Calculated properties

scalar-relativistic r2SCAN predicts that a two-atom system of uncharged Si and Cr in free space (lowest-energy state found, classical scattering from the repulsive branch, as a function of c.m. collision energy) (remark: not checked against measurements) has a transport cross section at 100 eV of 3.03 Å², a transport cross section at 300 eV of 1.80 Å², a transport cross section at 1000 eV of 0.825 Å² and a transport cross section at 3000 eV of 0.371 Å².
CCSD(T)//ωB97X-D3(BJ) predicts that the appearance of F⁺ from gaseous SiHFCl2 under electron impact (co-products: SiHCl2 + 2 e⁻) (remark: not checked against measurements) has a thermochemical threshold at 0 K of 24.02 eV.
r2SCAN+rVV10//rev-vdW-DF2 gives the reaction cyclo[C(CH2CH3)(O)CHCHCHCH]* + O* → cyclo[C(CH2CH3)(O)CHCCHCH]* + OH* on Ir(211) (remark: the same calculation in rev-vdW-DF2 missed its lab check) a transition-state energy relative to the separately adsorbed reactants of 2.20 eV.
DFT (r2SCAN) predicts that InAs (F-43m) with Tl on 6.25% of the In sites (1.1×10²¹ cm⁻³) (periodic array of neutral dopants, at the undoped r2SCAN+rVV10 lattice, site symmetry -43m) (remark: not checked against measurements) has an average bond length around Tl of 2.681 angstrom, a deviation of the thallium position from the ideal site of 0.00 angstrom and an average distance from the original host atom to its nearest neighbors before substitution of 2.634 angstrom.